formula	symmetry	functional	E_vac − EF [eV]
HoCd4(011)	Imma	r2SCAN meta-GGA	3.99
Mn5Ge(211)	P-1	r2SCAN meta-GGA	4.38